According to r²SCAN ΔSCF, a substitutional boron dopant (B$_{Ge}$) in germanium-I (at the measured lattice, charge -1, atom: Ge with 1 B at 2.14 Å and 3 Ge at 2.48 to 2.49 Å, 2.1 Å from the defect) (remark: such values missed their lab check; one k-point can split like atoms by about 0.3 eV) has a core-level Ge 2p binding-energy shift (relative to the perfect crystal) of -0.27 eV, an initial-state part of the Ge 2p shift (relative to the perfect crystal) of -0.31 eV and a final-state (screening) part of the Ge 2p shift (relative to the perfect crystal) of 0.04 eV.